DFT results

Compound  Symmetry  Method  Remark  Ratio of bulk modulus to shear modulus  Speed of sound (longitudinal) [km s⁻¹]  vt [km s⁻¹]  Mean acoustic wave velocity [km s⁻¹]  Characteristic Debye temperature Θ [K]  Minimum lattice thermal conductivity κ_min [W m-1 K-1]
NiIrO4  Cmmm, #65  r2SCAN+U  -  2.20  6.04  3.22  3.59  491  1.5
monoclinic La2CoMnO6  -  r2SCAN+U  -  2.14  6.26  3.36  3.75  490  1.4
Ir4InB4  P42/n  DFT-r2SCAN  metallic, and in good metals electrons carry most of the heat  3.63  4.92  2.21  2.49  316  0.94
Pt4InBi12  Im-3, #204  r2SCAN+rVV10  metallic, and in good metals electrons carry most of the heat  3.52  3.02  1.37  1.55  151  0.34
CuTi2O2(PO4)2  P21/c, #14  DFT-r2SCAN  -  2.50  6.97  3.56  3.99  523  1.5
Sc2HfNi4Ge4  Immm  DFT-r2SCAN  metallic, and in good metals electrons carry most of the heat  1.70  5.74  3.30  3.66  444  1.1
SrNiF5  P21/c, #14  r2SCAN+U  -  1.67  4.29  2.47  2.75  350  0.94
NiPtTe3  R-3m  r2SCAN+rVV10  metallic, and in good metals electrons carry most of the heat  2.02  3.18  1.74  1.94  203  0.46
Sc5Mg3  P4/mmm  DFT-r2SCAN  metallic, and in good metals electrons carry most of the heat  1.74  5.94  3.39  3.77  389  0.85
Hf4GaGe7  I-4m2, #119  DFT-r2SCAN  metallic, and in good metals electrons carry most of the heat  1.50  4.77  2.83  3.14  359  0.86
SrBr2  Pnma, #62  r2SCAN+rVV10  -  2.14  3.06  1.64  1.84  169  0.34
BaHf4N6  Cmcm, #63  DFT-r2SCAN  -  1.75  5.71  3.25  3.62  452  1.2